DFT results

Zr(NMe2)4 adsorbed on bare Si0.5Ge0.5(100), with buckled dimers (p(2×2)), adsorbed as the whole molecule, 0.82 per square nanometre by HSE06-D3//r2SCAN+rVV10 (remark: the same calculation in r2SCAN+rVV10 missed its lab check; one random arrangement of the alloy) → Ead (negative values indicate attraction to the surface) -4.31 eV